Computed values

Rh2As2SeS (Pm, no. 6) by HSE06 hybrid DFT (remark: doubtful: it includes the strain energy of another functional's geometry) => energy of mixing ΔE_mix (reference states: RhAsS and RhAsSe, both in space group Pmn21) 11.70 meV per atom
Rh4As4SeS3 (Cm, no. 8) by HSE06 hybrid DFT (remark: doubtful: it includes the strain energy of another functional's geometry) => energy of mixing ΔE_mix (reference states: RhAsS and RhAsSe, both in space group Pmn21) 7.985 meV per atom